Calculated properties

Crystal & Symmetry & Case & Method & Remark & Result \\
\hline
Ti3Mo13 & Amm2 & - & HSE12s & - & density of states within about 0.4 eV of the Fermi energy 0.556 states/eV per atom \\
rhombohedral Ni2CuAl & R-3m & silicon replacing aluminum (SiAl), dopant: Si, 25% & r2SCAN & doubtful & total spin magnetic moment of the cell 2.658 Bohr magnetons \\